Computed values

When TaCrMn in Imma, orthorhombic is calculated with DFT-PBEsol, the density of states N(E) averaged over approximately E$_F$ ± 0.2 eV is 1.342 states/eV per atom, the spin polarisation near the Fermi level is 12.62 %, the shear modulus (VRH average) is 84.15 GPa, the E$_{Hill}$ is 227.4 GPa, the maximum spin magnetic moment on a single atom is 0.738 μ_B and the polycrystalline Poisson's ratio ν (Hill average) is 0.351.

When Ti$_3$Si$_4$ in I4/mmm, tetragonal is calculated with DFT (r2SCAN), the density of states N(E) averaged over approximately E$_F$ ± 0.2 eV is 0.817 states/eV per atom.